Computed values

compound  space group  case  functional  remark  result
TeO3  No. 167  small electron polaron  DFT-r2SCAN  no self-trapped carrier was found  self-trapping energy 0.00 eV
ilmenite-type ZnTiO3  -  self-trapped hole polaron  DFT-r2SCAN  -  self-trapping energy 0.26 eV; energy level above the valence band maximum 0.93 eV; distortion energy E_dist 0.67 eV; activation energy for hopping 0.07 eV
BaY4Si5O17  P21/m  self-trapped hole  DFT-r2SCAN  -  self-trapping energy 1.13 eV; energy level above the valence band maximum 2.53 eV; distortion energy E_dist 1.40 eV
alpha-CuAlCl4  -  self-trapped hole polaron  DFT-r2SCAN  -  self-trapping energy 0.26 eV; energy level above the valence band maximum 0.68 eV; distortion energy E_dist 0.42 eV; activation energy for hopping 0.11 eV
Pb2ZrTiO6  P4mm  self-trapped electron  DFT-r2SCAN  -  self-trapping energy 0.32 eV; trap level below the conduction band edge 1.06 eV; distortion energy E_dist 0.74 eV
AgIn2PSe2  I-4m2  self-trapped electron  r2SCAN+rVV10  no self-trapped carrier was found  self-trapping energy 0.00 eV
chalcopyrite BeSiN2  I-42d  self-trapped hole  DFT-r2SCAN  -  self-trapping energy 0.14 eV; energy level above the valence band maximum 1.08 eV; distortion energy E_dist 0.94 eV
HfZr3O8  I-42m  self-trapped hole  DFT-r2SCAN  -  self-trapping energy 0.64 eV; energy level above the valence band maximum 2.34 eV; distortion energy E_dist 1.70 eV; activation energy for hopping 0.13 eV
Sr2Hf3O8  No. 12  self-trapped hole polaron  DFT-r2SCAN  -  self-trapping energy 0.79 eV; energy level above the valence band maximum 2.23 eV; distortion energy E_dist 1.44 eV
B-Nb2O5  No. 15  self-trapped hole polaron  DFT-r2SCAN  -  self-trapping energy 0.43 eV; energy level above the valence band maximum 1.44 eV; distortion energy E_dist 1.01 eV; activation energy for hopping 0.21 eV
SnO  Pmn21  self-trapped hole  r2SCAN+rVV10  no self-trapped carrier was found  self-trapping energy 0.00 eV
SnHPO4  No. 14  small electron polaron  r2SCAN+rVV10  -  self-trapping energy 0.52 eV; trap level below the conduction band edge 2.10 eV; distortion energy E_dist 1.58 eV; activation energy for hopping 0.05 eV
Sr5SeS4  No. 12  self-trapped hole polaron  r2SCAN+rVV10  -  self-trapping energy 0.02 eV; energy level above the valence band maximum 0.59 eV; distortion energy E_dist 0.57 eV
KBePO4  No. 33  self-trapped hole polaron  DFT-r2SCAN  -  self-trapping energy 0.92 eV; energy level above the valence band maximum 2.52 eV; distortion energy E_dist 1.60 eV
Y2Se3  Fddd  self-trapped electron  r2SCAN+rVV10  no self-trapped carrier was found  self-trapping energy 0.00 eV
Tb3ONSe2  No. 12  self-trapped hole polaron  DFT-r2SCAN  no self-trapped carrier was found  self-trapping energy 0.00 eV
alpha-GaPO4  No. 152  small electron polaron  DFT-r2SCAN  -  self-trapping energy 0.41 eV; trap level below the conduction band edge 2.75 eV; distortion energy E_dist 2.34 eV
Zn2SnSiAs4  I-4  self-trapped electron  DFT-r2SCAN  no self-trapped carrier was found  self-trapping energy 0.00 eV
BaAl(BO3)F2  P-62c  self-trapped hole  DFT-r2SCAN  -  self-trapping energy 1.19 eV; energy level above the valence band maximum 2.91 eV; distortion energy E_dist 1.72 eV; activation energy for hopping 0.29 eV
BiCuOSe  No. 129  self-trapped hole polaron  DFT-r2SCAN  no self-trapped carrier was found  self-trapping energy 0.00 eV
ScInF4  No. 15  self-trapped hole polaron  DFT-r2SCAN  -  self-trapping energy 0.72 eV; energy level above the valence band maximum 2.08 eV; distortion energy E_dist 1.36 eV; activation energy for hopping 0.04 eV
Nb2OF8  No. 13  small electron polaron  r2SCAN+rVV10  -  self-trapping energy 0.87 eV; trap level below the conduction band edge 2.07 eV; distortion energy E_dist 1.20 eV
monoclinic ZnAs2  -  small electron polaron  DFT-r2SCAN  no self-trapped carrier was found  self-trapping energy 0.00 eV
HgRh2Se4  No. 227  small electron polaron  DFT-r2SCAN  no self-trapped carrier was found  self-trapping energy 0.00 eV
Cu2CdSiS4  No. 31  self-trapped hole polaron  DFT-r2SCAN  no self-trapped carrier was found  self-trapping energy 0.00 eV
Rb2Cu2TiS4  No. 132  small electron polaron  DFT-r2SCAN  no self-trapped carrier was found  self-trapping energy 0.00 eV
KNaS  No. 62  self-trapped hole polaron  DFT-r2SCAN  -  self-trapping energy 0.27 eV; energy level above the valence band maximum 0.77 eV; distortion energy E_dist 0.50 eV; activation energy for hopping 0.05 eV
MgCdSn2As4  No. 82  self-trapped hole polaron  r2SCAN+rVV10  no self-trapped carrier was found  self-trapping energy 0.00 eV
YAl7N8  No. 8  small electron polaron  DFT-r2SCAN  no self-trapped carrier was found  self-trapping energy 0.00 eV
AgAl3As2Se2  P-4m2  self-trapped electron  DFT-r2SCAN  no self-trapped carrier was found  self-trapping energy 0.00 eV
NaPbB5O9  No. 14  self-trapped hole polaron  DFT-r2SCAN  -  self-trapping energy 1.08 eV; energy level above the valence band maximum 2.65 eV; distortion energy E_dist 1.57 eV
Ca5Ge3O11  No. 2  small electron polaron  DFT-r2SCAN  -  self-trapping energy 0.88 eV; trap level below the conduction band edge 3.10 eV; distortion energy E_dist 2.22 eV